Computed values

| Crystal | Symmetry | System | Method | Remark | Result |
|---|---|---|---|---|---|
| amorphous Al2O3 with a surface OH density of 7.2 nm⁻² | - | N atom (in a molecule with no bond to the surface; bonded to 2 C and Si; accepting an H bond from O) of intact adsorbed SiMe3(NEt2), adsorbate coverage of 0.90 per nm² | r2SCAN ΔSCF on r2SCAN+rVV10 geometries | its lab check passed, but had no case like this; one small patch, and a learned potential made the glass; the surface is metastable, as it has a lower form | core-level N 1s binding energy (from the vacuum level of the adsorbate-free surface, calibrated to one measured line) 403.58 eV |
| amorphous form of GaF3 | - | reaction Ga* + 3 F* + 2 C2H6(g) → Ga vacancy + GaF(C2H5)2(g) + 2 HF(g) at a top Ga atom (originally bonded to 5 F), 1.39 nm² supercell | rev-vdW-DF2//r2SCAN+rVV10 | r2SCAN+rVV10 missed its lab check on which materials etch; one site of one small amorphous model | overall reaction energy per atom removed 4.04 eV |
| amorphous In-Ga-Zn-O (In:Ga:Zn = 10:1:1) | - | O atom (of those within 4 Å) whose 1s level changes most at an O vacancy holding one H (charge -1; with two electrons trapped on metals) | LAK ΔSCF on r2SCAN geometries | not checked against measurements; a learned potential made the glass; without the cell's charged background, about 0.2 eV higher per unit of positive charge; most sites may ionize in a larger cell; some sites aren't minima in HSE06; some sites include a lasting rearrangement of the glass; most sites are probably less stable than at charge +1 | core-level O 1s binding-energy shift (relative to its element's mean in the defect-free film, mean over 23 sites) -0.15 eV; core-level O 1s binding-energy shift (relative to its element's mean in the defect-free film, lowest of 23 sites) -0.80 eV; core-level O 1s binding-energy shift (relative to its element's mean in the defect-free film, highest of 23 sites) 0.54 eV; core-level O 1s binding-energy shift (relative to its element's mean in the defect-free film, mean over the 4 sites where it's bonded to 2 In and 1 Ga) -0.02 eV; core-level O 1s binding-energy shift (relative to its element's mean in the defect-free film, mean over the 4 sites where it's bonded to 2 In and 1 Zn) -0.54 eV; core-level O 1s binding-energy shift (relative to its element's mean in the defect-free film, mean over the 4 sites where it's bonded to 3 In) -0.25 eV |
| Q³ α-cristobalite SiO2(101) surface (4.9 SiOH nm⁻²) | - | band of the bend of CH bonded to two C and Ru (mixed with the skeletal bend at CH bonded to two C and Ru; the 5th highest in wavenumber of 8 such; one mode per cell) at the reacting site after the step Ru(chd)(CO)3 → Ru(chd)(CO)2* + CO (chd = 1,3-cyclohexadiene), 1.6 nm² surface cell | r2SCAN+rVV10 | not checked against measurements; the product may have lower forms | infrared intensity (per cell, field normal to the surface) 6.5 km/mol |
| oxygen interstitial near the heterointerface of an amorphous Al2O3 film on amorphous InGaZn4O7 | - | depth of 0.3 Å in amorphous Al2O3 from interface 2, 3 Al neighbor(s) in charge state 0, 3 Al neighbor(s) in charge state -2 | r2SCAN | one site in one model; the defect moves or rebonds away from this site; not converged with the cell's size; the same calculation in HSE06 missed its lab check | effective correlation energy U (charge -1) -0.13 eV |
| O-site F dopant in a-InGaZnO4 (3 K/ps quench) | - | at the position of a host O atom formerly bound to In (2.06 Å), In (2.09 Å) and In (2.10 Å) | DD-PBE0 | a learned potential made the glass; not checked against measurements; one site in one model | Fermi level, counted upwards from the conduction band minimum, at which the ion takes two electrons and parts into a neutral O vacancy and a distant ion (charge +1) 0.07 eV |
| SiH3N(CH3)2 on Si-terminated tetragonal MoSi2(112) with 8.1 preadsorbed Cl atoms per nm² | - | supercell area of 1.24 nm² | RPBE//rev-vdW-DF2 | the same calculation in rev-vdW-DF2 missed its lab check on clean surfaces; the surface itself rearranges; the layer has a lower arrangement that the search missed; may include a further rebuilding of the surface | adsorption energy (negative if bound) 0.39 eV |
| baddeleyite-type hafnia | - | In–Nb complex (InHf–NbHf), charge -1, spin 1/2, about C1 symmetry, nucleus: Hf with 7 O at 2.05 to 2.25 Å, 3.3 Å from the atom with the most spin | r2SCAN on HSE06 geometries | hardly checked against measurements for such a metal; the isotropic part lacks core polarization | isotropic ¹⁷⁷Hf hyperfine coupling a 9.21 MHz; axial ¹⁷⁷Hf hyperfine coupling b (A∥ = a + 2b) 0.21 MHz |
| gaseous InMe(OH2) | - | name: aqua(methyl)indium | binary-encounter-Bethe (BEB) theory on G0W0 levels//ωB97X-D3(BJ) | this method missed its lab check | peak total electron-impact ionization cross section 11.2 Å² |
| amorphous In-Ga-Zn-O (In:Ga:Zn = 3:1:1) | - | O atom (bonded to 4 In at 2.15 to 2.34 Å), quenched, defect-free, sample ID 6 | r2SCAN with semicore states | such values missed their lab check; a learned potential made the glass | quadrupole coupling C_Q of ¹⁷O 3.79 MHz |
| cubic copper | Fm-3m | pair of substitutional Ta and F atoms on the Cu sublattice, supercell of 108 sites, relaxed pair distance 4.44 Å, unrelaxed 4.37 Å, 1 shared host neighbour | r2SCAN | - | shortest F-Cu distance 2.20 Å; displacement of F off the lattice site 0.43 Å |
| neutral hydrolysis of the Mo–N bond of MoO2(OH)-NHMoO2OH (a model cluster for the oxidized molybdenum nitride surface) in water | - | model with 3 extra explicit waters, bond hydrolysis in pure water | ωB97M-V/C-PCM//B3LYP-D4 | this method missed its lab check; includes the metal's uptake of water; the metal may hold too few waters; forms with a further bridge, which can be much lower, were left out | Gibbs energy of the reactant complex relative to the separated reactants (25 °C) -31.4 kJ/mol; Gibbs energy of the transition state relative to the separated reactants (Mo-N breaks, 25 °C) -1.4 kJ/mol; Gibbs energy of the product complex relative to the separated reactants (25 °C) -92.3 kJ/mol |
| clean β-Mo2N(001) slab | - | ordered monolayer of the carboxylic acid C13H26O2 (R-COOH → RCOO* + ½ H2, R = dodecyl), areal density 5.54 nm⁻², 1-molecule supercell | rev-vdW-DF2 | r2SCAN+rVV10's magnetism here may be an artefact | number of gauche bonds in the tails 0 per cell; mean number of bonds to the surface 2 per molecule; mean bond length from the molecule's O to the surface's Mo 2.10 Å |
| a Si vacancy near the interface of Al2O3 on Si(001) | - | 3.0 Å into the Si from interface 2, the lower (001) face of Si against Al2O3, at a site bonded to 4 Si, Fermi level at the VBM of Si, against Si | r2SCAN | one site in one model; a broken-symmetry spin state; not checked against measurements | formation energy (charge 0) 4.15 eV |
| WC | P-6m2 | La on W's site, rich limits set by the pure elements or spontaneous vacancies, ignoring other compounds | PBEsol on r2SCAN geometries | not checked against measurements; may not be converged with the cell's size | solution energy (W-rich, La from bulk La) 6.83 eV; solution energy (C-rich, La from bulk La) 6.33 eV |
| clean Si(001)-(2×1) surface with rebonded SB step edges | - | reaction SnH4(g) → SnH3* + H* (dissociative adsorption) at the two atoms of the upper terrace's last dimer (bare Si and bare Si), 4.73 nm² supercell | r2SCAN+rVV10 | the steps were kept buckled, though a level form with spins is lower in some methods | zero-point correction to the reaction energy (from the separated reactants to the product) 0.08 eV |